Calculations on GdDy3Ni4 (space group Pm) with DFT (r2SCAN) yield a ρ of 9.25 g cm⁻³, an E_hull (compound itself excluded from the hull) of 3 meV/atom and a DOS at the Fermi level of 0.68 per eV per atom. Calculations on NaCuTe2 (space group P2_1/c) with r2SCAN+rVV10 yield a bulk modulus of 33 GPa. Calculations on Bi2AlS4Br (space group C2/m) with r2SCAN+D4 yield a ρ of 5.65 g cm⁻³ and an E_hull (compound itself excluded from the hull) of 18 meV/atom. With DFT (r2SCAN), we obtain for NbGeSb (space group P4/nmm) a bulk modulus of 132 GPa. With the study of a defect (r2SCAN+rVV10, against HSE06's band edges), we obtain for interstitial Al (Al_i) in La3Cu3Bi4 (space group I-43d) an E_form (mid-gap Fermi level, growth conditions favoring the defect) of 4.05 eV and a formation energy of the interstitial with the Fermi level at midgap, referenced to the pure element of 3.24 eV. With r2SCAN+D4, we obtain for the (302) surface of Zr3N4 (space group Pnma) (remark: may be polar) a surface energy per unit area of 2.02 J/m2. Calculations on NaBiO2 (space group C2/c) with DFT (r2SCAN) yield a calculated band-gap energy of 1.53 eV. With HSEsol, we obtain for Ca7Sn4VSe16 (space group C2/m) a calculated band-gap energy of 1.06 eV.